Simulation summary

With r2SCAN, we obtain for trigonal Ac1 B1 Ge1 O5 in P3_121, no. 152 a mean Bader charge (Ac) of 2.41 e, a mean Bader charge (Ge) of 2.45 e, a mean Bader charge (B) of 2.44 e and a mean Bader charge (O) of -1.46 e.

With r2SCAN, we obtain for orthorhombic Au3 Cu1 In1 in Pmmn, no. 59 a mean Bader charge (Cu) of 0.36 e, a mean Bader charge (Au) of -0.40 e and a mean Bader charge (In) of 0.83 e.

With r2SCAN, we obtain for monoclinic As4 Ni3 Pd1 Ti2 Zr1 in Pm, no. 6 a mean Bader charge (Zr) of 1.64 e, a mean Bader charge (Ti) of 1.45 e, a mean Bader charge (Ni) of -0.17 e, a mean Bader charge (Pd) of -0.53 e and a mean Bader charge (As) of -0.88 e.

Calculations on rhombohedral Cs2 K1 Np3 O12 in R-3m, no. 166 with r2SCAN yield a mean Bader charge (Cs) of 0.92 e, a mean Bader charge (K) of 0.89 e, a mean Bader charge (Np) of 2.96 e and a mean Bader charge (O) of -0.97 e.

With r2SCAN, we obtain for Ca2VPt4Ge3 in P-4m2 a mean Bader charge (Ca) of 1.44 e, a mean Bader charge (V) of 1.14 e, a mean Bader charge (Pt) of -1.16 e and a mean Bader charge (Ge) of 0.21 e.

Calculations on monoclinic F5 Ni3 O1 in P2/m, no. 10 with r²SCAN+U yield a mean Bader charge (Ni) of 1.51 e, a mean Bader charge (O) of -0.77 e and a mean Bader charge (F) of -0.75 e.

With r²SCAN+rVV10, we obtain for monoclinic Ba4 Br2 Ge1 Se1 in P2/m, no. 10 a mean Bader charge (Ba) of 1.33 e, a mean Bader charge (Ge) of -2.09 e, a mean Bader charge (Se) of -1.46 e and a mean Bader charge (Br) of -0.87 e.

Calculations on monoclinic F6 Pb1 Rb3 in P2_1/c, no. 14 with r2SCAN yield a mean Bader charge (Rb) of 0.91 e, a mean Bader charge (Pb) of 1.96 e and a mean Bader charge (F) of -0.78 e.

Calculations on tetragonal Ga4 Ir5 V1 in P4/mmm, no. 123 with r2SCAN yield a mean Bader charge (V) of 1.30 e, a mean Bader charge (Ir) of -0.95 e and a mean Bader charge (Ga) of 0.87 e.

Calculations on trigonal Mo1 S3 Te1 W1 in P3m1, no. 156 with r²SCAN+rVV10 yield a mean Bader charge (W) of 1.48 e, a mean Bader charge (Mo) of 0.95 e, a mean Bader charge (Te) of -0.26 e and a mean Bader charge (S) of -0.73 e.

Calculations on orthorhombic Ni1 O6 Pt3 in Cmmm, no. 65 with r²SCAN+U yield a mean Bader charge (Ni) of 1.36 e, a mean Bader charge (Pt) of 1.40 e and a mean Bader charge (O) of -0.93 e.

Calculations on LaPd2SnP in P4/nmm with r2SCAN yield a mean Bader charge (La) of 1.63 e, a mean Bader charge (Pd) of -0.57 e, a mean Bader charge (Sn) of 0.16 e and a mean Bader charge (P) of -0.65 e.

With r2SCAN, we obtain for tetragonal Cr1 O4 Pt1 in I4_1md, no. 109 a mean Bader charge (Pt) of 1.79 e, a mean Bader charge (Cr) of 2.05 e and a mean Bader charge (O) of -0.96 e.

With r2SCAN, we obtain for tetragonal F1 N1 U1 in P4/nmm, no. 129 a mean Bader charge (U) of 2.40 e, a mean Bader charge (N) of -1.57 e and a mean Bader charge (F) of -0.83 e.

Calculations on hexagonal Al3 Ba5 Ga2 Ge1 in P-6m2, no. 187 with r2SCAN yield a mean Bader charge (Ba) of 1.08 e, a mean Bader charge (Ga) of -1.60 e, a mean Bader charge (Al) of -0.03 e and a mean Bader charge (Ge) of -2.11 e.

Calculations on triclinic Cd2 Cs1 I8 Mn1 in P-1, no. 2 with r²SCAN+U+rVV10 yield a mean Bader charge (Cs) of 0.84 e, a mean Bader charge (Cd) of 0.83 e, a mean Bader charge (Mn) of 1.20 e and a mean Bader charge (I) of -0.46 e.

Calculations on α-distrontium divanadate with r2SCAN yield a mean Bader charge (Sr) of 1.69 e, a mean Bader charge (V) of 2.23 e and a mean Bader charge (O) of -1.12 e.

With r2SCAN, we obtain for Ca4PdAg in C2/c a mean Bader charge (Ca) of 1.18 e, a mean Bader charge (Pd) of -2.25 e and a mean Bader charge (Ag) of -2.49 e.

Calculations on orthorhombic Cr1 Ru3 in Imm2, no. 44 with r2SCAN yield a mean Bader charge (Cr) of 0.81 e and a mean Bader charge (Ru) of -0.27 e.

Calculations on La3Ru2Sn7 in Cmmm with r2SCAN yield a mean Bader charge (La) of 1.46 e, a mean Bader charge (Ru) of -1.01 e and a mean Bader charge (Sn) of -0.34 e.

With r2SCAN, we obtain for trigonal Ag1 F9 Hg2 Rb3 in P-3m1, no. 164 a mean Bader charge (Rb) of 0.92 e, a mean Bader charge (Ag) of 1.19 e, a mean Bader charge (Hg) of 1.33 e and a mean Bader charge (F) of -0.73 e.

With r²SCAN+U, we obtain for Ca2ZrVO6 in C2/m a mean Bader charge (Ca) of 1.61 e, a mean Bader charge (Zr) of 2.61 e, a mean Bader charge (V) of 2.25 e and a mean Bader charge (O) of -1.35 e.

With r2SCAN, we obtain for orthorhombic La2 Pd9 Sb3 in Cmcm, no. 63 a mean Bader charge (La) of 1.63 e, a mean Bader charge (Pd) of -0.44 e and a mean Bader charge (Sb) of 0.23 e.

Calculations on cubic Cu3 Mn1 S4 in P-43m, no. 215 with r2SCAN yield a mean Bader charge (Cu) of 0.58 e, a mean Bader charge (Mn) of 1.09 e and a mean Bader charge (S) of -0.71 e.